Q: What does DFT (r2SCAN) give for CaLa2Cu9 [R-3m]?
A: The enthalpy of formation is -0.10 eV atom⁻¹.

Q: What does DFT (r2SCAN) give for AgIrMg$_{4}$La$_{2}$ [Amm2]?
A: The imaginary part of the interband dielectric function at 0.5 eV is 63, the imaginary part of the interband dielectric function at 0.75 eV is 42, the imaginary part of the interband dielectric function at 1 eV is 31, the imaginary part of the interband dielectric function at 1.25 eV is 27, the imaginary part of the interband dielectric function at 1.5 eV is 26 and the imaginary part of the interband dielectric function at 2 eV is 20.

Q: What does r²SCAN+rVV10 shifted to the HSE06 gap give for YCeH$_{2}$Cl$_{4}$ [P-6m2]?
A: The zero-frequency electronic refractive index is 1.81, the electronic dielectric constant is 3.27, the refractive index at 589 nm is 1.83, the optical anisotropy Δn in the long-wavelength limit is 0.108, the optical birefringence at 589 nm is 0.118 and the Abbe value is 48.

Task: estimate the r²SCAN+rVV10 result for SrYCuTe2S [Cmcm].
Answer: energy separation between the two highest valence bands 0.00 eV

Q: What does r²SCAN+rVV10 give for C$_{10}$H$_{8}$N$_{4}$ [P-1]?
A: The E above hull is 300 meV/atom, the cohesion energy is 5.11 eV atom⁻¹ and the ρ$_{calc}$ is 1.45 g/cm³.

Q: What does DFT (r2SCAN) give for Ga$_{3}$Ni$_{4}$Ba$_{2}$Ge [P-4m2]?
A: The average Bader volume of Ba is 26.0 Å3, the average Bader volume of Ni is 17.7 Å3, the average Bader volume of Ga is 19.2 Å3 and the average Bader volume of Ge is 19.4 Å3.

Q: What does r²SCAN+rVV10 shifted to the HSE06 gap give for AlCa$_{3}$P$_{3}$ [P-1]?
A: The calculated E$_{onset}$ − E$_{g}$ is 0.21 eV, the direct absorption edge (α = 10 μm⁻¹) is 2.89 eV, the α at 589 nm (direct transitions only) is 0.00 per μm and the maximum theoretical PV efficiency for a 0.5-micrometer-thick absorber (direct absorption only) is 10.1 %.

Task: estimate the DFT (r2SCAN) result for RhRuNbMg [F-43m].
Answer: ω$_{p}$ 1.78 eV, RMS Fermi velocity 4.10 ×10⁵ m/s and product of resistivity and mean free path 68.2 ×10⁻¹⁶ Ω m²

Task: estimate the r²SCAN+U result for KFe$_{2}$HSe$_{4}$O$_{12}$ [P2].
Answer: bulk/shear modulus ratio 1.71, P-wave velocity V$_{P}$ 4.49 km s⁻¹, transverse wave speed c$_{T}$ 2.58 km s⁻¹, v$_{m}$ 2.86 km s⁻¹, Debye temperature 353 K and lower limit of lattice thermal conductivity 0.92 W/mK

Task: estimate the DFT (r2SCAN) result for Hf3Ru4Sn [Pmmm].
Answer: imaginary part of the interband dielectric function at 0.5 eV 31, imaginary part of the interband dielectric function at 0.75 eV 27, imaginary part of the interband dielectric function at 1 eV 22, imaginary part of the interband dielectric function at 1.25 eV 24, imaginary part of the interband dielectric function at 1.5 eV 26 and imaginary part of the interband dielectric function at 2 eV 19

Task: estimate the r²SCAN+rVV10 result for C$_{7}$H$_{13}$InO$_{2}$ [P-1].
Answer: electron density-of-states effective mass 5.6 m0, effective DOS N$_{c}$ (T = 300 K) 3.3e+20 cm⁻³, E$_{CB2}$ − E$_{CB1}$ 0.18 eV, m$_{h}$* 2.9 m0, density-of-states mass m$_{d}$* for holes 3.1 m0 and effective valence band density of states (300 K) 1.4e+20 cm⁻³

Task: estimate the DFT (r2SCAN) result for Ga$_{8}$Zn$_{2}$Ag [C2/m].
Answer: imaginary part of the interband dielectric function at 0.5 eV 129, imaginary part of the interband dielectric function at 0.75 eV 102, imaginary part of the interband dielectric function at 1 eV 72, imaginary part of the interband dielectric function at 1.25 eV 58, imaginary part of the interband dielectric function at 1.5 eV 43 and imaginary part of the interband dielectric function at 2 eV 31

Task: estimate the r²SCAN+rVV10 result for BiIn$_{2}$IrLa [P4/mmm].
Answer: abs. cross section per particle volume (small sphere in water, 400–700 nm) 13 μm²/μm³ and abs. cross section per particle volume (small sphere in water, 700–1350 nm) 5.6 μm²/μm³

Q: What does DFT (r2SCAN) give for AlIrNiSc [F-43m]?
A: The average Bader volume of Sc is 9.2 Å3, the average Bader volume of Ni is 15.2 Å3, the average Bader volume of Ir is 26.5 Å3 and the average Bader volume of Al is 6.7 Å3.

Q: What does DFT (r2SCAN) give for CoAu5 [P4/mmm]?
A: The closest Co–Au contact distance is 2.70 Å and the closest Au–Au contact distance is 2.87 Å.

Task: estimate the DFT (r2SCAN) result for ZnCaH$_{4}$ [Cmcm].
Answer: volume per atom 12.1 Å³ per atom

Task: estimate the r²SCAN+rVV10 result for the 237Np Mössbauer resonance in NpFeI$_{6}$ [P-31m].
Answer: Np isomer shift relative to NpAl$_{2}$ 4 mm/s

Q: What does r²SCAN+rVV10 give for PdCdRbBr$_{6}$ [C2]?
A: The closest Pd–Br contact distance is 2.48 Å, the closest Cd–Br contact distance is 2.69 Å and the closest Rb–Br contact distance is 3.35 Å.

Q: What does r²SCAN+U+rVV10 give for TiAl$_{2}$Br$_{8}$ [Pnnm]?
A: The single-crystal elastic constant C11 is 41.2 GPa, the single-crystal elastic constant C12 is 6.1 GPa, the single-crystal elastic constant C13 is 5.4 GPa, the single-crystal elastic constant C22 is 18.5 GPa, the single-crystal elastic constant C23 is 9.7 GPa and the single-crystal elastic constant C33 is 10.6 GPa.

Task: estimate the DFT (r2SCAN) result for In$_{2}$Au$_{4}$MgBa [R-3m].
Answer: worst-axis ρ$_{0λ}$ 39.4 ×10⁻¹⁶ Ω m²

Q: What does DFT (r2SCAN) give for Cu2Al [I4/mmm]?
A: The Bader partial charge averaged over Cu sites is -0.81 e and the Bader partial charge averaged over Al sites is 1.63 e.

Task: estimate the DFT (r2SCAN) result for YSc5In6 [Immm].
Answer: average Bader volume of Y 17.7 Å3, average Bader volume of Sc 14.1 Å3 and average Bader volume of In 31.3 Å3

Q: What does DFT (r2SCAN) give for PtCrB [Cmcm]?
A: The average Bader volume of Cr is 8.9 Å3, the average Bader volume of Pt is 17.6 Å3 and the average Bader volume of B is 7.5 Å3.

Q: What does r²SCAN+rVV10 give for C12H17NO4S [P21]?
A: The EFG V$_{zz}$ (N) is 2.30 ×10²¹ V/m², the η of the EFG at N is 0.76, the N quadrupolar coupling constant C$_{Q}$ (absolute value) is 1.14 MHz, the highest N NQR frequency is 1.07 MHz, the EFG V$_{zz}$ (S) is -23.1 ×10²¹ V/m² and the η of the EFG at S is 0.73.